BBO(001) slab (space group C2/c) / r2SCAN+rVV10 / surface formation energy: 0.37 J/m^2
Cd$_6$Zn(SH)S$_6$Cl (space group Cm) / r2SCAN+rVV10 / atomic volume: 23.9 Å^3/atom
Co10GeB3 (space group Fm-3m), interstitial H / r²SCAN / E$_b$ of one added H atom: -0.16 eV / volume occupied by a single inserted H atom: 1.6 Å^3 / change in total magnetization of the cell upon insertion of one H atom: -1.04 μ_B / loss of net moment upon insertion of a single hydrogen atom: 1.04 μ_B
Ti$_3$C$_2$Bi(0001) slab (space group P6$_3$/mmc) / r²SCAN / surface formation energy: 0.49 J/m^2
Li$_2$HfSe$_3$ (space group C2/m) / r²SCAN / magnetization M: 0.00 Bohr magnetons per atom
Nd$_2$Ni$_2$Sn (space group Immm) / r²SCAN / K$_0$: 85 GPa
germanium disulfide (space group P6$_3$mc) / vdW-DF-cx / energy barrier for interlayer sliding: 1.58 meV/Å² / sliding energy barrier (higher value if there are two interlayer gaps): 1.58 meV/Å²
LaUSe$_2$ (space group R$\bar{3}$m) / r²SCAN / theoretical density: 8.16 g/cm^3 / cohesive energy per atom: 5.45 eV/atom / DOS at E$_F$: 0.68 per eV per atom
Ti$_3$VO$_6$ (space group R$\bar{3}$), double counting: fixed, kelvin: 600 / r2SCAN+DMFT at 600 K with a fixed double counting, paramagnetic / DMFT bandgap E$_g$ in the PM phase: 0.0 eV / largest long-lived local moment of the paramagnet along a single axis from dynamical mean-field theory: 2.18 μ_B / largest unscreened (instantaneous) local moment along one axis within DMFT: 2.50 μ_B
Nb3Al2C (space group P4132) / r²SCAN / atomic volume: 14.9 Å^3/atom
SrTi2Ta4N10 (space group Cm) / r²SCAN / formation energy: -1.36 eV/atom
CdAl$_2$GeAs$_4$(211) slab (space group P$\bar{4}$2m) / r²SCAN / surface formation energy: 0.74 J/m^2
PaOI3 (space group C2/m), (40-1) surface / r2SCAN+rVV10 / surface formation energy: 0.13 J/m^2
Ti$_2$NbC$_2$(11$\bar{1}$) slab (space group C2/c) / r²SCAN / work function φ: 3.44 eV
Mg$_2$HgSe$_3$ (space group Cc) / HSE06 with spin-orbit coupling / difference between the direct and fundamental band gaps (HSE06+SOC): 0.00 eV / SOC-induced band gap narrowing (HSE06): 0.11 eV
KNa$_2$In(PO$_4$)$_2$ (space group P$\bar{3}$) / r2SCAN+rVV10 / theoretical density: 3.62 g/cm^3 / formation energy ΔE$_{cp}$ relative to the most competing phases: 17 meV/atom / cohesive energy per atom: 4.95 eV/atom
Ho3Cu3AlSi2 (space group Cmc21) / r²SCAN / formation energy: -0.62 eV/atom
aluminum oxyhydroxide (space group R3m) / HSE06 / theoretical VBM–CBM gap: 7.86 eV
KNiH$_9$C$_2$O$_{10}$ (space group P$\bar{1}$) / r2SCAN+U / theoretical direct gap E$_g$^dir: 5.03 eV
CsMoTcO$_7$ (space group Pmn2$_1$) / r2SCAN+U+rVV10 / atomic volume: 15.6 Å^3/atom
TaMnGa$_4$Al$_2$ (space group P4/nmm) / r²SCAN / shear elastic modulus: 47 GPa / Young's modulus: 123 GPa
CaSnF6 (space group R-3) / r2SCAN+rVV10, averaged at 300 K / average effective mass of holes: 18.84 m₀
Pd$_5$Cd (space group C2/m) / r²SCAN / K$_0$: 163 GPa
MoB$_2$S$_4$(10$\bar{1}$2) slab (space group P$\bar{6}$) / r2SCAN+rVV10 (remark: may be polar) / surface formation energy: 1.14 J/m^2